Relaxed structures from a DFT study of the aqueous oxidation of the In-As bond of InCl2(H2O)-AsH2 (a cluster model of InAs) by Br2; 3 further explicit waters

They can include metastable forms and fragments. Learned potentials proposed many of the starting structures.

The products' complex (1 As, 2 Br, 2 Cl, 10 H, 1 In and 4 O atoms, singlet), relaxed in B3LYP-D4 in a continuum of water:
20
pbc="F F F"
O -0.389 -0.386 2.87
In 1.33 -0.065 1.323
Cl 2.061 1.856 2.682
Cl 2.629 -1.875 2.388
As 0.595 0.556 -3.002
Br 2.831 0.306 -0.822
Br -0.933 1.114 -4.898
O 0.15 -1.675 0.207
O -2.001 -0.367 -0.79
O -0.263 1.316 0.436
H -2.899 -0.516 -0.453
H -0.88 -1.21 2.712
H 0.587 1.996 -2.505
H 1.834 0.794 -3.859
H -0.092 -2.432 0.765
H -0.696 -1.338 -0.185
H -2.082 -0.319 -1.756
H -0.098 -0.434 3.796
H -0.696 1.855 1.118
H -0.99 0.826 -0.027

The reactants' complex (1 As, 2 Br, 2 Cl, 10 H, 1 In and 4 O atoms, singlet), relaxed in B3LYP-D4 in a continuum of water:
20
pbc="F F F"
O 1.317 -1.227 -0.011
In -0.727 -0.519 1.068
Cl -0.346 -2.351 2.644
Cl -2.025 -1.56 -0.774
As -0.058 1.98 1.27
Br 5.332 0.266 2.502
Br 3.414 -0.465 1.301
O 1.544 0.031 -2.303
O -0.991 1.094 -2.391
O -2.83 -0.149 2.264
H 1.419 -0.795 -0.918
H 1.387 -2.186 -0.156
H -1.333 2.417 0.549
H 0.743 1.925 -0.026
H 0.647 0.433 -2.428
H 1.677 -0.546 -3.071
H -0.937 1.711 -1.641
H -1.46 0.321 -2.019
H -3.417 -0.922 2.308
H -3.358 0.542 1.83

An intermediate (1 As, 2 Br, 2 Cl, 10 H, 1 In and 4 O atoms, singlet), relaxed in B3LYP-D4 in a continuum of water:
20
pbc="F F F"
O -0.824 1.162 1.127
In 1.068 0.662 0.116
Cl 0.208 0.424 -2.168
Cl 2.04 2.872 0.249
As 1.708 -1.503 1.454
Br 3.886 -0.511 -0.753
Br 5.643 0.084 -2.406
O -1.266 -2.269 -0.926
O -2.269 2.808 -0.409
O -2.132 -1.121 1.406
H -1.387 1.789 0.591
H -1.364 0.325 1.27
H 2.046 -2.485 0.347
H 3.138 -1.246 1.898
H -1.983 -2.613 -1.482
H -0.884 -1.533 -1.441
H -1.998 2.626 -1.324
H -2.047 3.743 -0.27
H -1.846 -1.594 0.585
H -1.738 -1.622 2.136
